Calculated properties

compound  symmetry  case  method  remark  nearest S–Al separation [Å]  nearest S–Ir separation [Å]  distance between the S atom and the closest Ir site of the perfect lattice [Å]  sulfur hopping distance [Å]
intermetallic IrAl  Pm3̄m  Sᵢ migration, highest saddle point along the three-dimensional migration path, S adjacent to 4 Al and 2 Ir  DFT (r2SCAN)  the real crystal is probably full of vacancies, unlike this ideal one  2.06  2.11  1.59  1.75